DFT results

formula  symmetry  system  theory  remark  result
P2TeO8  C2/m  -  MACE-MPA-0+D3(BJ) (machine-learned potential)  -  heat of formation -1.71 eV per atom
PtCo₃Si₄  R3, No. 146  -  DFT-PBEsol  -  heat of formation -0.62 eV per atom
Sn₃Ge₅S₃Se₅  -  isolated sheet  optB88-vdW  doubtful  E_vac − E_VBM 5.14 eV
Ruddlesden–Popper Li₂SrNb₂O₇  I4/mmm, No. 139  -1% isotropic strain within the (001) plane  DFT-PBE  -  effective mass of electrons 0.42 m0
BaSr2Mn6O12  P3  -  PBE+U  -  theoretical k-mesh bandgap (can be wider than the actual bandgap, values under 0.1 eV given as 0) 0.31 eV
In₂GaAlP₄  R3m, No. 160  -  PET-OMat-S (machine-learned potential)  -  volume 23.6 Å³/atom
HfTaTiSi6  P2  -  DFT-PBEsol  -  Ti-site bond length averaged over the 10 nearest neighbours 2.697 Å
LiAuTe  Fddd, No. 70  [010] axis strained uniaxially by +1.5%  DFT-PBE  -  longest center-to-vertex distance in the Te coordination polyhedron 2.953 Å; average lateral strain -0.636 %